At the GGA-PBEsol level, In2AlP2As [I-4m2] (+1.6% biaxial strain in the (001) plane, other dimensions held) (remark: without LO-TO splitting) shows a top zone-centre optical mode of 377 1/cm.
According to r2SCAN meta-GGA, tetragonal Ti-Cu compound Ti3Cu [P4/mmm] (remark: without LO-TO splitting) has a top zone-centre optical mode of 268 1/cm.
According to PET-MAD-S 1.6 (machine-learned potential), AgCu2SiS4 [I-42m] (remark: without LO-TO splitting) has a top zone-centre optical mode of 461 1/cm.
At the r2SCAN meta-GGA level, tetragonal Cu-Co-Ni compound Cu10CoNi [I4/mmm] (on the lattice of Ir10CoNi) (remark: without LO-TO splitting) shows a top zone-centre optical mode of 173 1/cm.